Computed values

strontium nitrate (space group Pa$\bar{3}$, No. 205), point defect $\mathrm{La_{Sr}}$; r²SCAN with HSE06 band edges (remark: further charges may be stable); E(1+/1-) - E$_{VBM}$: 4.48 eV; E$_{CBM}$ - E(1+/1-): 1.40 eV
Nb$_{3}$Si$_{0.5}$Ga$_{1.5}$ (space group P4/mbm, No. 127), substitutionally disordered alloy; r2SCAN; formation energy from the elements: -0.5 eV atom⁻¹
Ag2B2SeS3 (space group C2), Ag migration by the vacancy mechanism, charge: 1, path: the easiest; HSE06 on a learned potential's paths; E$_{mig}$: 0.23 eV
barium yttrium tantalate(100) (space group Fm$\bar{3}$m, No. 225), YTaO$_{4}$ termination above O, from the bulk band edges; HSE06; valence band maximum below the vacuum level: 6.1 eV
Ca3SiO (space group Pnma), N on Si's site; r²SCAN with HSE06 band edges; E$_{ZPL}$ (hole capture, initial charge 0): 0.43 eV; relaxation energy for hole capture in charge state 0: 0.30 eV
Pu(IO3)4 (space group P42/n), (110) surface, ending in O over I2O2; r²SCAN+rVV10; outward relaxation of surface O atoms relative to the slab center: 0.06 angstrom
monoclinic hafnium oxide (space group P2$_{1}$/c, No. 14), point defect $\mathrm{Al_{Hf}}$; r²SCAN with HSE06 band edges; E$_{ZPL}$ (electron capture, initial charge 0): 4.53 eV; relaxation energy E$_{rel}$ (electron capture, initial charge 0): 1.26 eV; average phonon energy for electron capture in charge state 0: 50 meV; lower bound to the Huang-Rhys S factor for electron capture at a centre in charge state 0: 25.3; classical barrier for nonradiative electron capture in the 0 charge state: 2.12 eV; peak photon energy emitted if electron capture by the 0 charge state is radiative: 3.27 eV
Sr$_{2}$LaPt(101) (space group P4/nmm, No. 129), a half-occupied layer of Sr termination above Pt; r2SCAN; direction-averaged surface stress (tensile positive): 0.0 N/m
Ba10Al3Ge7 (space group P63/mcm), (10-10) surface, ending in 2 Ge over 2 Ba; r2SCAN; outward relaxation of surface Ge atoms relative to the slab center: -0.29 angstrom
YInBr6 (space group C2); r²SCAN+rVV10; NN In–Br separation: 2.69 angstrom; NN Y–Br separation: 2.80 angstrom
Ba$_{3}$W$_{2}$O$_{9}$ (space group R$\bar{3}$c, No. 167), point defect $\mathrm{C_{O}}$, site 36f at -0.0 0.16 0.09; DD-RSH-CAM (remark: further charges may be stable); E(1+/2-) - E$_{VBM}$: 4.25 eV; E$_{CBM}$ - E(1+/2-): 2.21 eV
In$_{7}$GeIrO$_{8}$ (space group F$\bar{4}$3m, No. 216), point defect $\mathrm{V_{Ir}}$; HSE06; E(2+/1+) - E$_{VBM}$: 0.04 eV; E$_{CBM}$ - E(2+/1+): 1.35 eV; E(1+/0) - E$_{VBM}$: 1.38 eV; E$_{CBM}$ - E(1+/0): 0.00 eV
TaSeBr (space group C2/m, No. 12); r²SCAN+rVV10; 1L electron affinity: 5.16 eV; layer thickness between outermost atomic planes: 3.82 angstrom; interlayer d-spacing of the bulk: 6.63 angstrom; shortest interatomic distance between layers: 3.72 angstrom
Y$_{3}$GaS$_{6}$ (space group Cmc2$_{1}$, No. 36), point defect $\mathrm{V_{S}}$, site 8b at 0.16 0.03 0.29; DD-RSH-CAM (remark: further charges may be stable); E(2+/1+) - E$_{VBM}$: 2.77 eV; E$_{CBM}$ - E(2+/1+): 0.77 eV; E(1+/0) - E$_{VBM}$: 3.11 eV; E$_{CBM}$ - E(1+/0): 0.42 eV
MgRu$_{2}$O$_{6}$(101) (space group P4$_{2}$/mnm, No. 136), O termination above RuO, from the bulk band edges; r2SCAN; valence band maximum below the vacuum level: 6.7 eV
orthorhombic LaInO3 (space group Pnma), Zr on La's site; HSE06 (remark: further charges may be stable); E(1+/1-) - E$_{VBM}$: 4.24 eV; E$_{CBM}$ - E(1+/1-): 0.07 eV
indium phosphide, $\mathrm{Be_{In}}$-$\mathrm{Sn_{In}}$ pair; HSE06; total magnetisation (charge state 0): 0 Bohr magnetons
InGaZnO4 (space group P2/m), N on O's site next to interstitial F, an ordered alloy; HSE06 (remark: N_O–F_i(+2) can rearrange into a lower defect; N_O–F_i can rearrange into a lower defect; shallow levels aren't counted); highest thermodynamically stable charge state: 2 e
alpha-quartz silica, $\mathrm{Mg_{Si}}$-$\mathrm{N_{O}}$ pair; PBE0 (remark: Mg_Si–N_O(-3) may not be converged; Mg_Si–N_O can rearrange into a lower defect); pair binding energy (positive = bound) for $\mathrm{Mg_{Si}}$′′ + $\mathrm{N_{O}}$′ ⇌ ($\mathrm{Mg_{Si}}$-$\mathrm{N_{O}}$)′′′: -2.06 eV
PZT 80/20 (space group Cm, No. 8), point defect $\mathrm{Yb_{Pb}}$, site 2a at -0.0 0 0.41; r²SCAN with HSE06 band edges; number of unpaired electrons in the +1 charge state: 1; number of unpaired electrons in the 0 charge state: 0.00; number of unpaired electrons in the -1 charge state: 1; number of unpaired electrons in the -2 charge state: 2
Ba3Cr2O8 (space group C2), (001) surface, ending in Ba over 3 O; r²SCAN+U; surface energy per unit area: 0.5 J m⁻²
InAlSb$_{2}$ (space group P$\bar{4}$m2, No. 115), point defect $\mathrm{V_{Sb}}$; r²SCAN+rVV10 with HSE06 band edges (remark: further charges may be stable); E(1+/1-) - E$_{VBM}$: 0.58 eV; E$_{CBM}$ - E(1+/1-): 0.68 eV; E(1-/3-) - E$_{VBM}$: 1.08 eV; E$_{CBM}$ - E(1-/3-): 0.18 eV
EuOI (space group P4/nmm); r²SCAN+rVV10; monolayer total magnetic moment: 6 μB per formula unit; layer thickness between outermost atomic planes: 6.17 angstrom; monolayer strain on release from the crystal: -0.2 %; interlayer d-spacing of the bulk: 9.27 angstrom; shortest interatomic distance between layers: 4.22 angstrom
zinc-blende GaN (space group F-43m), (110) surface, ending in GaN over GaN, from the bulk band edges; r2SCAN; valence band maximum below the vacuum level: 6.1 eV; vs measured: GaN (P63mc): ionisation energy = 7.5 eV (p-type; sum of electron affinity and band gap)